Relaxed structures from a DFT study of Sn on As's site in InAl3As4 (P-43m)

They can include metastable forms and reference structures, such as a clean host or a free molecule. Learned potentials proposed many of the starting structures, and made any amorphous part.

A periodic cell (Al18As23In6Sn, charge -1), relaxed in HSE06 with forces of up to 0.15 eV/Å left:
48
Lattice="-5.7807 -5.7807 5.7807 -5.7807 5.7807 5.7807 -5.7807 0 -11.5614" pbc="T T T"
As -7.32 1.515 -7.275
Al -8.619 -2.821 -5.853
In -11.549 -0.02 -5.779
In -5.757 0.027 -5.819
Al -8.686 2.884 -5.776
Sn -10.035 -4.253 -4.257
As -7.246 -1.458 -4.295
As -10.056 1.5 -4.281
Al -5.797 -2.882 -2.888
Al -8.671 -0.003 -2.895
Al -2.89 -0.005 -2.912
Al -11.555 2.884 -2.912
Al -5.757 2.859 -2.903
Al -11.627 -2.82 -2.841
As -7.258 -4.287 -1.472
As -10.071 -1.456 -1.468
As -4.271 -1.512 -1.514
As -13.038 1.513 -1.531
As -7.281 1.497 -1.505
As -10.048 4.222 -1.472
Al -8.667 -2.876 -0.013
In -11.578 0.029 0.033
In -5.773 -0.011 -0.015
Al -8.677 2.855 0.023
As -10.032 -4.281 1.482
As -13.034 -1.55 1.511
As -7.288 -1.49 1.499
As -10.061 1.503 1.543
As -4.272 1.51 1.464
As -7.282 4.254 1.503
Al -2.881 0.023 2.845
Al -5.794 -2.879 2.892
Al -14.401 -0.078 2.946
Al -8.672 -0.003 2.903
Al -5.772 2.864 2.876
As -7.308 -4.285 4.243
As -4.266 -1.461 4.219
As -4.284 4.241 4.244
As -10.059 -1.511 4.273
As -7.281 1.495 4.282
In -5.799 5.751 5.743
Al -8.658 -2.885 5.764
In -11.547 -0.008 5.802
Al -8.683 2.874 5.785
As -7.33 -1.461 7.286
As -10.073 1.513 7.299
As -7.304 4.25 7.265
Al -8.695 0.022 8.684

A periodic cell (Al18As23In6Sn, net moment 1 μB), relaxed in HSE06:
48
Lattice="-5.7807 -5.7807 5.7807 -5.7807 5.7807 5.7807 -5.7807 0 -11.5614" pbc="T T T"
As -7.306 -1.522 -10.017
As -7.337 1.503 -7.248
Al -8.603 -2.818 -5.911
In -11.552 -0.007 -5.781
In -5.742 0.025 -5.803
Al -8.674 2.883 -5.744
As -7.259 -1.478 -4.31
As -10.047 1.49 -4.278
Sn -9.992 -4.231 -4.231
Al -5.794 -2.885 -2.898
Al -11.716 -2.837 -2.857
Al -8.662 -0.013 -2.901
Al -2.885 -0.009 -2.903
Al -5.745 2.848 -2.896
Al -11.517 2.878 -2.9
As -7.273 -4.291 -1.502
As -15.803 -1.503 -1.505
As -10.075 -1.507 -1.523
As -4.271 -1.51 -1.514
As -13.013 1.508 -1.547
As -7.28 1.495 -1.509
As -10.038 4.215 -1.452
Al -8.667 -2.885 -0.027
In -11.552 0.008 0.01
In -5.776 -0.006 -0.009
Al -8.663 2.844 0.034
As -10.014 -4.277 1.489
As -13.002 -1.56 1.504
As -7.299 -1.494 1.492
As -10.06 1.495 1.538
As -4.287 1.532 1.477
As -7.277 4.266 1.507
Al -5.79 -2.859 2.874
Al -14.382 -0.139 2.947
Al -8.668 0.001 2.901
Al -2.907 0.049 2.862
Al -5.779 2.895 2.897
As -4.277 -1.453 4.214
As -7.312 -4.236 4.253
As -10.063 -1.503 4.266
As -7.281 1.51 4.284
In -5.907 5.689 5.685
Al -8.689 -2.859 5.777
In -11.552 -0.001 5.789
Al -8.676 2.89 5.783
As -7.351 -1.442 7.277
As -10.079 1.529 7.289
Al -8.69 0.056 8.671

A periodic cell (Al18As23In6Sn, charge +1, net moment 2 μB), relaxed in HSE06:
48
Lattice="-5.7807 -5.7807 5.7807 -5.7807 5.7807 5.7807 -5.7807 0 -11.5614" pbc="T T T"
As -7.316 -1.52 -10.021
As -7.365 1.48 -7.225
Al -8.486 -2.819 -5.943
In -11.563 -0.009 -5.775
In -5.755 0.028 -5.791
Al -8.702 2.884 -5.751
As -7.253 -1.487 -4.282
As -10.056 1.489 -4.283
Sn -10.03 -4.18 -4.23
Al -8.675 -0.006 -2.901
Al -2.887 -0.013 -2.899
Al -11.523 2.886 -2.928
Al -5.754 2.851 -2.885
Al -11.76 -2.82 -2.777
As -12.987 1.477 -1.576
As -7.267 -4.245 -1.498
As -15.814 -1.503 -1.513
As -10.065 -1.51 -1.514
As -4.267 -1.5 -1.503
As -7.286 1.491 -1.512
As -10.059 4.258 -1.492
Al -8.681 -2.877 0.003
In -11.528 0.017 0.006
In -5.779 -0.001 -0.005
Al -8.652 2.869 0.01
As -10.03 -4.283 1.5
As -12.996 -1.558 1.469
As -7.295 -1.489 1.496
As -10.044 1.509 1.515
As -4.289 1.513 1.497
As -7.281 4.274 1.503
Al -5.797 -2.874 2.87
Al -8.667 0.006 2.895
Al -2.924 0.017 2.883
Al -11.535 2.904 2.881
Al -5.789 2.887 2.892
Al -14.255 -0.171 3.008
As -7.319 -4.236 4.254
As -10.062 -1.502 4.262
As -4.29 -1.507 4.262
As -7.281 1.502 4.285
In -5.923 5.679 5.667
Al -8.705 -2.874 5.782
In -11.549 -0.016 5.786
Al -8.675 2.886 5.773
As -7.346 -1.467 7.273
As -10.081 1.529 7.277
Al -8.7 0.038 8.652

A periodic cell (Al18As23In6Sn, charge +3, net moment 2 μB), relaxed in HSE06 with forces of up to 0.10 eV/Å left:
48
Lattice="-5.7807 -5.7807 5.7807 -5.7807 5.7807 5.7807 -5.7807 0 -11.5614" pbc="T T T"
As -7.313 -1.517 -9.993
As -7.352 1.456 -7.236
Al -8.464 -2.669 -6.066
In -5.728 0.03 -5.795
Al -8.702 2.863 -5.744
As -7.276 -1.508 -4.258
As -10.065 1.48 -4.287
Sn -9.71 -3.952 -3.91
Al -8.667 0.034 -2.904
Al -2.883 -0.023 -2.889
Al -5.748 2.836 -2.869
Al -11.525 2.863 -2.927
Al -11.877 -2.676 -2.694
As -13.028 1.471 -1.572
As -7.303 -4.248 -1.539
As -15.77 -1.503 -1.52
As -10.024 -1.532 -1.534
As -4.27 -1.51 -1.511
As -7.282 1.491 -1.506
As -10.085 4.191 -1.444
Al -8.678 -2.911 0.03
In -11.566 0.022 0.014
In -5.786 -0.021 -0.016
Al -8.637 2.841 0.034
As -10.034 -4.296 1.524
As -12.99 -1.591 1.46
As -7.302 -1.502 1.486
As -10.03 1.471 1.507
As -4.312 1.52 1.477
As -7.289 4.276 1.507
Al -5.801 -2.877 2.84
Al -2.941 0.049 2.845
Al -8.656 -0.015 2.897
Al -11.508 2.873 2.868
Al -5.793 2.889 2.883
Al -14.23 -0.32 3.094
As -10.056 -1.511 4.248
As -4.327 -1.457 4.211
As -7.307 -4.21 4.262
As -7.291 1.515 4.265
In -6.029 5.546 5.54
Al -8.728 -2.88 5.783
In -11.545 -0.055 5.78
In -5.793 0.028 5.763
Al -8.675 2.886 5.759
As -7.359 -1.44 7.234
As -10.103 1.537 7.243
Al -8.726 0.062 8.617

A periodic cell (Al18As23In6Sn, charge +3), relaxed in DD-RSH-CAM with forces of up to 0.11 eV/Å left:
48
Lattice="-5.7807 -5.7807 5.7807 -5.7807 5.7807 5.7807 -5.7807 0 -11.5614" pbc="T T T"
As -7.343 -1.515 -9.98
As -7.452 1.436 -7.163
Al -8.449 -2.761 -5.906
In -5.683 0.12 -5.802
Al -8.777 2.876 -5.725
As -7.172 -1.4 -4.324
As -10.097 1.472 -4.274
Sn -9.699 -3.88 -3.79
Al -8.628 0.035 -2.952
Al -2.895 -0.013 -2.88
Al -5.747 2.838 -2.889
Al -11.557 2.856 -2.931
Al -11.943 -2.822 -2.672
As -7.411 -4.198 -1.676
As -10.022 -1.558 -1.631
As -13.052 1.481 -1.588
As -15.816 -1.465 -1.495
As -4.281 -1.519 -1.514
As -7.283 1.501 -1.517
As -10.122 4.189 -1.437
In -11.566 0.018 -0.062
Al -8.683 -2.851 0.01
In -5.772 0.007 -0.017
Al -8.654 2.827 0.024
As -12.99 -1.586 1.415
As -9.981 -4.242 1.518
As -7.28 -1.488 1.48
As -10.047 1.443 1.481
As -4.311 1.528 1.508
As -7.321 4.277 1.498
Al -11.507 2.919 2.796
Al -5.805 -2.868 2.873
Al -8.653 -0.007 2.886
Al -2.986 0.008 2.892
Al -5.808 2.905 2.896
Al -14.123 -0.48 3.212
As -10.068 -1.502 4.231
As -7.331 -4.201 4.269
As -4.301 -1.532 4.288
As -7.297 1.51 4.273
In -6.033 5.618 5.623
Al -8.744 -2.869 5.794
In -11.565 -0.064 5.772
In -5.799 -0.003 5.763
Al -8.68 2.888 5.762
As -10.13 1.544 7.236
As -7.349 -1.475 7.263
Al -8.743 0.048 8.616

A periodic cell (Al18As23In6Sn, charge +2, net moment 3 μB), relaxed in DD-RSH-CAM:
48
Lattice="-5.7807 -5.7807 5.7807 -5.7807 5.7807 5.7807 -5.7807 0 -11.5614" pbc="T T T"
As -7.304 -1.508 -10.017
As -7.327 1.478 -7.235
Al -8.477 -2.679 -6.002
In -11.56 0.033 -5.774
In -5.74 0.031 -5.763
Al -8.693 2.888 -5.747
As -10.052 1.505 -4.269
Sn -9.973 -4.194 -4.182
As -7.268 -1.492 -4.242
Al -8.664 0.035 -2.887
Al -2.877 -0.014 -2.882
Al -11.531 2.89 -2.915
Al -5.747 2.863 -2.863
Al -11.792 -2.682 -2.689
As -7.266 -4.245 -1.487
As -15.798 -1.51 -1.517
As -10.018 -1.496 -1.493
As -4.264 -1.499 -1.499
As -13.02 1.488 -1.537
As -7.275 1.507 -1.497
As -10.075 4.23 -1.45
Al -8.665 -2.894 0.035
In -11.537 0.032 0.032
In -5.776 -0.005 0
Al -8.637 2.865 0.035
As -10.026 -4.278 1.532
As -13.004 -1.551 1.484
As -7.287 -1.491 1.507
As -10.023 1.502 1.533
As -4.292 1.529 1.493
As -7.278 4.282 1.515
Al -5.795 -2.879 2.871
Al -8.653 -0.004 2.912
Al -2.911 0.046 2.855
Al -11.52 2.887 2.894
Al -5.79 2.891 2.894
Al -14.242 -0.22 3.093
As -4.31 -1.452 4.232
As -7.303 -4.235 4.267
As -10.05 -1.5 4.274
As -7.284 1.517 4.283
In -5.886 5.685 5.673
Al -8.699 -2.881 5.785
In -11.533 -0.019 5.804
Al -8.668 2.895 5.774
As -7.335 -1.448 7.262
As -10.07 1.542 7.281
Al -8.709 0.05 8.659

A periodic cell (Al18As23In6Sn, charge +1), relaxed in DD-RSH-CAM:
48
Lattice="-5.7807 -5.7807 5.7807 -5.7807 5.7807 5.7807 -5.7807 0 -11.5614" pbc="T T T"
As -7.302 -1.509 -9.957
As -7.348 1.502 -7.21
Al -8.565 -2.789 -5.936
In -11.545 0.011 -5.767
In -5.72 0.031 -5.788
Al -8.664 2.888 -5.702
As -7.244 -1.478 -4.296
As -10.044 1.498 -4.257
Sn -9.897 -4.142 -4.124
Al -8.647 -0.007 -2.899
Al -2.88 -0.003 -2.89
Al -5.735 2.85 -2.867
Al -11.49 2.883 -2.867
Al -11.801 -2.831 -2.848
As -10.055 -1.548 -1.562
As -7.272 -4.268 -1.505
As -15.763 -1.461 -1.461
As -4.26 -1.498 -1.496
As -12.994 1.506 -1.54
As -7.272 1.492 -1.493
As -10.018 4.211 -1.421
Al -8.661 -2.886 -0.011
In -11.532 -0.01 0.003
In -5.763 0.01 0.01
Al -8.631 2.848 0.06
As -10.01 -4.265 1.509
As -12.971 -1.566 1.51
As -7.299 -1.475 1.494
As -10.043 1.487 1.529
As -4.278 1.547 1.508
As -7.257 4.29 1.53
Al -5.784 -2.835 2.864
Al -8.657 0.015 2.915
Al -2.92 0.067 2.903
Al -11.547 2.896 2.884
Al -5.772 2.919 2.925
Al -14.342 -0.187 2.98
As -4.287 -1.45 4.231
As -7.312 -4.186 4.27
As -10.056 -1.486 4.274
As -7.268 1.526 4.304
In -6.035 5.605 5.605
Al -8.712 -2.832 5.8
In -11.549 0.008 5.787
Al -8.668 2.899 5.796
As -7.366 -1.415 7.274
As -10.086 1.541 7.294
Al -8.68 0.09 8.672

A periodic cell (Al18As23In6Sn, charge -1), relaxed in DD-RSH-CAM with forces of up to 0.18 eV/Å left:
48
Lattice="-5.7807 -5.7807 5.7807 -5.7807 5.7807 5.7807 -5.7807 0 -11.5614" pbc="T T T"
As -7.322 1.514 -7.278
Al -8.618 -2.816 -5.861
In -11.548 -0.018 -5.776
In -5.753 0.031 -5.818
Al -8.687 2.884 -5.779
Sn -10.037 -4.256 -4.258
As -7.248 -1.459 -4.299
As -10.05 1.501 -4.278
Al -5.801 -2.878 -2.884
Al -8.67 -0.007 -2.893
Al -2.888 -0.01 -2.913
Al -11.554 2.883 -2.915
Al -5.752 2.858 -2.905
Al -11.632 -2.816 -2.839
As -7.265 -4.29 -1.479
As -10.075 -1.457 -1.467
As -4.269 -1.513 -1.514
As -13.04 1.514 -1.535
As -7.283 1.501 -1.511
As -10.049 4.212 -1.468
Al -8.665 -2.874 -0.016
In -11.578 0.036 0.04
In -5.776 -0.009 -0.016
Al -8.677 2.847 0.027
As -10.023 -4.279 1.483
As -13.034 -1.556 1.51
As -7.29 -1.492 1.501
As -4.271 1.513 1.46
As -7.282 4.248 1.503
As -10.059 1.507 1.556
Al -2.88 0.025 2.837
Al -5.795 -2.876 2.895
Al -14.402 -0.091 2.949
Al -8.671 -0.006 2.907
Al -5.771 2.862 2.874
As -7.306 -4.287 4.243
As -4.265 -1.454 4.214
As -4.288 4.242 4.245
As -10.06 -1.513 4.274
As -7.28 1.496 4.281
Al -8.655 -2.885 5.762
In -11.55 -0.007 5.802
Al -8.684 2.871 5.786
In -5.787 5.764 5.754
As -7.334 -1.46 7.288
As -10.075 1.516 7.303
As -7.302 4.251 7.262
Al -8.7 0.023 8.686

A periodic cell (Al18As23In6Sn, net moment 1 μB), relaxed in DD-RSH-CAM:
48
Lattice="-5.7807 -5.7807 5.7807 -5.7807 5.7807 5.7807 -5.7807 0 -11.5614" pbc="T T T"
As -7.307 -1.523 -10.016
As -7.34 1.503 -7.248
Al -8.6 -2.814 -5.917
In -11.552 -0.007 -5.781
In -5.742 0.026 -5.804
Al -8.676 2.884 -5.744
As -7.259 -1.478 -4.31
As -10.047 1.49 -4.278
Sn -9.99 -4.23 -4.229
Al -5.794 -2.884 -2.898
Al -11.721 -2.834 -2.854
Al -8.662 -0.013 -2.9
Al -2.884 -0.009 -2.903
Al -5.744 2.846 -2.896
Al -11.517 2.878 -2.901
As -7.274 -4.29 -1.504
As -15.802 -1.505 -1.506
As -10.074 -1.507 -1.524
As -4.27 -1.511 -1.515
As -13.013 1.508 -1.549
As -7.281 1.495 -1.509
As -10.038 4.211 -1.451
Al -8.667 -2.884 -0.028
In -11.553 0.009 0.01
In -5.775 -0.007 -0.009
Al -8.662 2.843 0.036
As -10.012 -4.277 1.489
As -13 -1.563 1.503
As -7.3 -1.494 1.492
As -10.059 1.495 1.54
As -4.287 1.533 1.477
As -7.277 4.265 1.508
Al -5.791 -2.859 2.874
Al -14.38 -0.146 2.95
Al -8.668 0.001 2.902
Al -2.907 0.05 2.861
Al -5.778 2.895 2.897
As -4.276 -1.452 4.211
As -7.313 -4.235 4.252
As -10.062 -1.503 4.265
As -7.281 1.51 4.284
In -5.906 5.691 5.687
Al -8.689 -2.859 5.776
In -11.553 -0.001 5.788
Al -8.676 2.89 5.783
As -7.354 -1.44 7.277
As -10.081 1.53 7.289
Al -8.692 0.057 8.671

A periodic cell (Al18As23In6Sn, charge +1, net moment 2 μB), relaxed in DD-RSH-CAM:
48
Lattice="-5.7807 -5.7807 5.7807 -5.7807 5.7807 5.7807 -5.7807 0 -11.5614" pbc="T T T"
As -7.317 -1.52 -10.021
As -7.368 1.48 -7.224
Al -8.485 -2.818 -5.948
In -11.563 -0.01 -5.775
In -5.755 0.029 -5.792
Al -8.704 2.885 -5.751
As -7.255 -1.488 -4.282
As -10.056 1.488 -4.282
Sn -10.022 -4.179 -4.224
Al -8.676 -0.007 -2.901
Al -2.886 -0.014 -2.898
Al -5.754 2.849 -2.885
Al -11.522 2.886 -2.929
Al -11.764 -2.819 -2.776
As -12.986 1.477 -1.579
As -7.27 -4.243 -1.501
As -15.814 -1.503 -1.514
As -10.065 -1.512 -1.516
As -4.267 -1.5 -1.504
As -7.288 1.491 -1.513
As -10.059 4.255 -1.49
Al -8.681 -2.877 0.003
In -11.529 0.017 0.006
In -5.779 0 -0.005
Al -8.652 2.868 0.011
As -10.028 -4.283 1.501
As -12.995 -1.561 1.469
As -7.296 -1.489 1.496
As -10.044 1.509 1.517
As -4.288 1.516 1.497
As -7.282 4.273 1.503
Al -5.798 -2.874 2.87
Al -8.666 0.006 2.896
Al -2.924 0.018 2.881
Al -11.535 2.905 2.881
Al -5.789 2.888 2.893
Al -14.255 -0.176 3.009
As -7.32 -4.236 4.254
As -10.062 -1.503 4.26
As -4.29 -1.506 4.259
As -7.28 1.503 4.285
In -5.919 5.683 5.672
Al -8.705 -2.874 5.78
In -11.55 -0.016 5.785
Al -8.675 2.886 5.772
As -7.349 -1.466 7.273
As -10.081 1.531 7.277
Al -8.702 0.039 8.652

A periodic cell (Al18As23In6Sn, charge +3, net moment 2 μB), relaxed in DD-RSH-CAM:
48
Lattice="-5.7807 -5.7807 5.7807 -5.7807 5.7807 5.7807 -5.7807 0 -11.5614" pbc="T T T"
As -7.312 -1.515 -9.992
As -7.355 1.456 -7.236
Al -8.468 -2.673 -6.068
In -5.731 0.029 -5.794
Al -8.703 2.863 -5.744
As -7.281 -1.512 -4.256
As -10.065 1.48 -4.287
Sn -9.71 -3.953 -3.911
Al -8.667 0.034 -2.904
Al -2.881 -0.023 -2.887
Al -5.747 2.836 -2.869
Al -11.524 2.863 -2.927
Al -11.879 -2.68 -2.698
As -13.027 1.47 -1.575
As -7.31 -4.247 -1.546
As -15.769 -1.501 -1.519
As -10.023 -1.536 -1.539
As -4.268 -1.511 -1.512
As -7.282 1.492 -1.506
As -10.087 4.189 -1.443
Al -8.679 -2.911 0.029
In -11.564 0.021 0.012
In -5.786 -0.021 -0.015
Al -8.637 2.841 0.034
As -10.032 -4.296 1.525
As -12.987 -1.593 1.458
As -7.303 -1.502 1.487
As -10.028 1.47 1.509
As -4.311 1.522 1.477
As -7.289 4.276 1.507
Al -5.801 -2.877 2.841
Al -2.941 0.048 2.844
Al -8.656 -0.015 2.899
Al -11.509 2.873 2.868
Al -5.792 2.891 2.885
Al -14.234 -0.325 3.09
As -10.056 -1.511 4.247
As -4.327 -1.456 4.209
As -7.306 -4.209 4.264
As -7.292 1.516 4.264
In -6.012 5.563 5.558
Al -8.728 -2.88 5.782
In -11.549 -0.051 5.777
In -5.793 0.027 5.763
Al -8.673 2.887 5.76
As -7.361 -1.439 7.234
As -10.104 1.539 7.243
Al -8.728 0.062 8.617
